Computed values

compound; case; method; Sb 5p AO contribution to the ionized MO (vertical ionization) [%]; H 1s AO contribution to the ionized MO (vertical ionization) [%]; O 2p AO contribution to the ionized MO (vertical ionization) [%]; Sb 5s AO contribution to the ionized MO (vertical ionization) [%]; C 2p AO contribution to the ionized MO (vertical ionization) [%]; root-mean-square (RMS) radius of the orbital from which the electron is removed in vertical ionization [Å]
gaseous SbH2(OSiMe3); name: dihydrido(trimethylsiloxo)antimony; ωB97M-V//ωB97X-D3(BJ); 46; 17; 15; 14; 4; 1.9